Calculated properties

BaLaTe2 (11-20) [R-3m, #166], 11.6 Å thick film
functional: HSE06
electron work function: 2.3 eV

ZnGePAs [Cc]
functional: WC
hole effective mass m_h* harmonically averaged over directions: 0.117 mₑ

BCa3O3P [P63/mmc, #194]
functional: LDA
computed largest eigenvalue gap in the neighborhood of the Fermi level: 2.344 eV
computed E_LUMO − E_HOMO: 2.344 eV

Al3CoNi2Ru2 [R3m, #160], neutral Ni on the Co site (Ni_Co), 32 atoms/cell
functional: HSE06
electronic DOS in a window of about ±0.4 eV centered on the Fermi energy: 0.233 states/eV per atom
spin polarisation of the electronic states near the Fermi level: -9.99 %
total spin magnetic moment of the cell: 12.04 μ_B
largest local magnetic moment (spin contribution): 2.375 μ_B